Rb2CaZn2S4 [C2/m, No. 12] / hybrid DFT (HSE06) / theoretical minimum direct band gap 3.633 eV
Sn3ZnTe4 [R-3m, No. 166] / DFT (PBEsol) / density of states within about 0.2 eV of the Fermi energy 0.182 states/eV per atom
Mo4GeC2P [P-6m2, No. 187] / SCAN / density of states within about 0.2 eV of the Fermi energy 0.616 states/eV per atom
Ge2Si2C [Imm2, No. 44], (100) in-plane biaxial strain of -3.6% / GFN1-xTB (tight binding) / theoretical band gap 0.00 eV
WCo2Zn [P4/mmm, No. 123], (001) in-plane biaxial strain of -1.6% / hybrid DFT (HSE06) / theoretical band gap 0.00 eV
Hf3Ti2In3 [Immm, No. 71] / HSE03 / theoretical band gap 0.00 eV
Cd5BeSSe5 [P3m1] / PBE0 / photon energy at which the absorption coefficient reaches 10 μm⁻¹ 3.581 eV / R(589 nm) 17.68 % / index of refraction at 589 nm 2.451 / extinction coefficient k at 589 nm 0.000 / index of refraction at 193 nm 2.561 / extinction coefficient k at 193 nm 1.474
K4Na2AsBi [P-6m2, No. 187] / DFT (PBEsol) / lowest q = 0 optical phonon frequency ν_opt (minus sign if imaginary) 41.77 cm^-1